First-principles data

formula; symmetry; system; method; calculated energy band gap [eV]
Ga3Sb2P(010) surface; Imm2; slab thickness = 6.2 Å; r2SCAN; 0.31